Task: estimate the r2SCAN+rVV10 result for orthorhombic Ca5Ga2Sb6 (Pbam, No. 55).
Answer: mean atomic volume 28.7 Å³/atom

Q: What does r2SCAN give for monoclinic Nd2Ta2O7Cl2 (C2/m, No. 12)?
A: The mean atomic volume is 14.7 Å³/atom.

Q: What does r2SCAN+rVV10 give for Mg4TeSe2S (P-4m2)?
A: The mean atomic volume is 26.8 Å³/atom.

Task: estimate the r2SCAN result for La2CdGe3 (Fmmm).
Answer: mean atomic volume 24.6 Å³/atom

Q: What does r2SCAN+rVV10 give for monoclinic AgCuIn2Te2Se2 (C2, No. 5)?
A: The mean atomic volume is 28.6 Å³/atom.

Q: What does r2SCAN+rVV10 give for rhombohedral In2BiTe (R-3m, No. 166)?
A: The mean atomic volume is 29.9 Å³/atom.

Q: What does r2SCAN give for PrPd2Ga3 (P6/mmm)?
A: The mean atomic volume is 18.0 Å³/atom.

Task: estimate the r2SCAN result for monoclinic BeGeSbP (Cc, No. 9).
Answer: mean atomic volume 21.1 Å³/atom